{"compound": "Sn2HfF8", "system": "two-dimensional crystal", "method": "HSE06", "computed largest Eg near the Fermi energy [eV]": 5.860, "computed occupied-unoccupied gap [eV]": 5.860}
{"compound": "Mn2InTaO6", "space_group": "R3", "system": "sulfur-on-oxygen substitution (site 1 of 2), 1 of 24 replaced", "method": "PBEsol", "computed largest Eg near the Fermi energy [eV]": 0.765, "computed occupied-unoccupied gap [eV]": 0.765}
{"compound": "K6InTe4Cl", "space_group": "P63mc", "system": "iodine-on-tellurium substitution (4-fold site), 1 of 8 replaced", "method": "HSE06", "computed largest Eg near the Fermi energy [eV]": 1.767, "computed occupied-unoccupied gap [eV]": 0.592, "total spin moment ms of the cell [μB]": 1, "highest spin moment of any atom [μB]": 0.238}
{"compound": "Ca2WO5", "space_group": "C2", "system": "scandium-on-calcium substitution, 1 of 8 replaced", "method": "HSE06", "remark": "doubtful", "computed largest Eg near the Fermi energy [eV]": 3.440, "total spin moment ms of the cell [μB]": 0.000, "highest spin moment of any atom [μB]": 0.210}